First-principles data

r2SCAN+rVV10 run on VNi12Ge3 (P4/mmm) finished: shear modulus = 106 GPa, Young's modulus = 275 GPa
DFT-r2SCAN run on Sc6SiS5 (C2/m) finished: shear modulus = 62 GPa, Young's modulus = 154 GPa
DFT-r2SCAN run on TiRh4In3 (I4/mmm) finished: shear modulus = 72 GPa, Young's modulus = 191 GPa
r2SCAN+rVV10 run on K2BeSe2 (Ibam) finished: shear modulus = 14 GPa, Young's modulus = 36 GPa
r2SCAN+rVV10 run on BaRhBi2 (Cmcm) finished: shear modulus = 23 GPa, Young's modulus = 62 GPa
DFT-r2SCAN run on HfCuSi2 (P4/nmm) finished: shear modulus = 94 GPa, Young's modulus = 231 GPa
DFT-r2SCAN run on FeAl4 (Im-3m) finished: shear modulus = 57 GPa, Young's modulus = 141 GPa
r2SCAN+rVV10 run on Ga5P3Te3 (Pmm2) finished: shear modulus = 37 GPa, Young's modulus = 93 GPa
r2SCAN+rVV10 run on MnP-type ZrTe finished: shear modulus = 51 GPa, Young's modulus = 130 GPa
DFT-r2SCAN run on TiRh4CdIn2 (I4/mmm) finished: shear modulus = 59 GPa, Young's modulus = 161 GPa
r2SCAN+D4 run on Sb2Si3O9 (P6_3/m) finished: shear modulus = 42 GPa, Young's modulus = 98 GPa
DFT-r2SCAN run on Gd3Ni2Si2N3 (I4/mmm) finished: shear modulus = 91 GPa, Young's modulus = 231 GPa
DFT-r2SCAN run on Ca5Sb3 (P6_3/mcm) finished: shear modulus = 27 GPa, Young's modulus = 66 GPa
r2SCAN+rVV10 run on CsY2CuS4 (Cmcm) finished: shear modulus = 35 GPa, Young's modulus = 88 GPa
DFT-r2SCAN run on MgZnO2 (I4_1/amd) finished: shear modulus = 101 GPa, Young's modulus = 255 GPa
DFT-r2SCAN run on Cs2AgVS4 (Fddd) finished: shear modulus = 7 GPa, Young's modulus = 19 GPa
r2SCAN+rVV10 run on Ca2Pt3O8 (R-3m) finished: shear modulus = 45 GPa, Young's modulus = 122 GPa
DFT-r2SCAN run on Y2TiN3 (P-3m1) finished: shear modulus = 140 GPa, Young's modulus = 340 GPa
DFT-r2SCAN run on HfWN2 (Pnma) finished: shear modulus = 175 GPa, Young's modulus = 443 GPa
DFT-r2SCAN run on BaTe3 (P-42_1m) finished: shear modulus = 17 GPa, Young's modulus = 42 GPa
DFT-r2SCAN run on NaSrBr3 (Cmcm) finished: shear modulus = 11 GPa, Young's modulus = 29 GPa
DFT-r2SCAN run on Ti2NbPd (P4/mmm) finished: shear modulus = 53 GPa, Young's modulus = 141 GPa
r2SCAN+D4 run on Bi2OS2 (C2/m) finished: shear modulus = 16 GPa, Young's modulus = 42 GPa
DFT-r2SCAN run on Mn4FeGe3 (P-31m) finished: shear modulus = 60 GPa, Young's modulus = 152 GPa
DFT-r2SCAN run on MgHf3N (Cmcm) finished: shear modulus = 78 GPa, Young's modulus = 194 GPa
DFT-r2SCAN run on Mg6SnO8 (Fm-3m) finished: shear modulus = 101 GPa, Young's modulus = 244 GPa
r2SCAN+rVV10 run on La4Pt3Te (Cmcm) finished: shear modulus = 26 GPa, Young's modulus = 69 GPa
DFT-r2SCAN run on CaMg4Zn (Pmma) finished: shear modulus = 20 GPa, Young's modulus = 50 GPa
DFT-r2SCAN run on MgZn3S4 (P-43m) finished: shear modulus = 30 GPa, Young's modulus = 80 GPa
DFT-r2SCAN run on Zr4PbC2 (Cmcm) finished: shear modulus = 88 GPa, Young's modulus = 221 GPa
DFT-r2SCAN run on La5AgTe4 (Immm) finished: shear modulus = 25 GPa, Young's modulus = 64 GPa
DFT-r2SCAN run on Dy2InTe (P6_3/mmc) finished: shear modulus = 28 GPa, Young's modulus = 72 GPa